Simulation summary

| Crystal | Symmetry | System | Method | Remark | Result |
|---|---|---|---|---|---|
| Mo adatom on pseudomorphic 2 ML Ru/Pt(111) | - | - | transition-state theory on PBEsol with r²SCAN+rVV10's prefactor | not checked against measurements; the added element's arrangement is assumed | rate per path of hopping in the easiest direction (25 °C) 59 s⁻¹; rate per path of hopping in the easiest direction (100 °C) 8800 s⁻¹; rate per path of hopping in the easiest direction (250 °C) 2.6e+06 s⁻¹; rate per path of hopping in the easiest direction (400 °C) 6.1e+07 s⁻¹ |
| diamond-cubic Ge | Fd-3m | C on Ge's site next to Si on Ge's site, at the measured lattice, charge 0, C3v symmetry, local vibrational mode: the 4th highest of 4 | r2SCAN meta-GGA | - | isotope shift of the harmonic wavenumber (¹³C in place of ¹²C at the defect's C) -1.3 cm-1; isotope shift of the harmonic wavenumber (³⁰Si in place of ²⁸Si at the defect's Si) -6.6 cm-1 |